Calculated properties

compound; system; theory; Pt–O(carboxyl) distance [Å]
aqueous [Pt(C3H2O4)2]²⁻; "square planar, singlet, ligand bound by 4 carboxyl O; ligand, in any protonation state: malonate"; B3LYP-D4/C-PCM with no outer waters; 2.025